Computed values

Crystal, Symmetry, System, Theory, Remark, Specific surface energy [J m-2]
SrCuRhSb2, P4/nmm, "(100) surface, 4.5 Å film", DFT-PBEsol, -, 0.7
Heusler MgNi2In, -, "(110) facet, 8.6 Å slab", DFT (LDA), -, 1.6
CaIn2Ge2, P-3m1, "(11-20) facet, 6.6 Å slab", optB88-vdW, doubtful: it includes the strain energy of another functional's geometry, 0.7
WPt2Ge3, Pmc21, "(010) surface, 9.3 Å film", DFT-PBEsol, -, 2.4
InBP2, P3m1, "(11-20) surface, 7.2 Å film", DFT-PBEsol, -, 0.0
AgTeI, C2/m, "(110) facet, 11.7 Å slab", HISS+SOC, doubtful: it includes the strain energy of another functional's geometry, 0.3
Co2Sn3, P63/mmc, "(0001) facet, 6.3 Å slab", DFT-HSE06, doubtful: it includes the strain energy of another functional's geometry, 0.9
Y4N3, R-3m, "(11-20) facet, 5.2 Å slab", DFT-HSE06, doubtful: it includes the strain energy of another functional's geometry, 1.9
Lu2O2Se, P-3m1, "(11-20) facet, 3.7 Å slab", PET-MAD-S 1.6 (machine-learned potential), -, 1.1
Ru3RhAl4, P4/mmm, "(110) surface, 10.5 Å film", r²SCAN+SOC, doubtful: it includes the strain energy of another functional's geometry, 2.4
LiTaRuSi, F-43m, "(110) facet, 10.6 Å slab", DFT-r2SCAN, -, 2.3
RuGa2, Fddd, "(001) facet, 10.8 Å slab", DFT-PBEsol, -, 1.9